## SrCa2Cu2 (P4/mbm), Na substituting for Sr, 1 in 6
PET-OMat-S (machine-learned potential) results
substitution energy: 0.10 eV

## RbTlO (C2/m, monoclinic), neutral missing O atom, 36 atoms/cell
GGA-PBEsol results
calculated widest gap near the Fermi level: 0.775 eV
calculated gap between filled and empty levels: 0.509 eV